Calculated properties

Q: What does HSE06 give for a Si atom occupying a P lattice site (next to 1 Ga and 3 In) in AlGaInP3 (P3m1) (1 of 12 replaced) (remark: doubtful)?
A: The net spin magnetic moment per cell is 0.000 Bohr magnetons and the highest spin moment of any atom is 0.000 Bohr magnetons.